DFT results

Formula, Theory, Surface energy [J/m²], Mean surface stress [N/m], Distance to a phase boundary [eV], Segregation energy [eV]
Ge in Si(001) at −1% strain under I at Δμ = −0.3 eV, r2SCAN meta-GGA, 0.658, -0.531, 0.66, -0.0224